PBE0 gives a Zr–vacancy defect pair (Zr<sub>Hf</sub>–Va<sub>Hf</sub>) in monoclinic hafnia (remark: Zr_Hf–v_Hf(-4) may not be converged; v_Hf(-4) may not be converged) a binding energy (positive if they attract) (Zr_Hf(0) + v_Hf(-4) → Zr_Hf–v_Hf(-4)) of 0.10 eV.